Simulation summary

AlMn (P4/nmm, tetragonal) by r2SCAN+SOC -> magnetic anisotropy constant 0.11 MJ/m³, magnetic anisotropy energy 0.020 meV per magnetic atom [expt.: AlMn (L1_0, P4/mmm): magnetic anisotropy constant 1.7 MJ/m³ (298 K)]
BiCa₅Ge₂ (I4/mcm, tetragonal) by r2SCAN meta-GGA -> net moment 0.00 μB per atom
Na3As-type Na₃Sb by revTPSS -> lattice constant a 5.363 Å, lattice constant c 9.536 Å [expt.: a = 5.36, c = 9.5 Å (α, hexagonal)]
ordered In₂.₅Ga₀.₅S₄ (I-4, tetragonal) by r2SCAN meta-GGA -> rms displacement along one axis at 298 K (In) 0.131 Å, rms displacement along one axis at 298 K (Ga) 0.123 Å, rms displacement along one axis at 298 K (S) 0.126 Å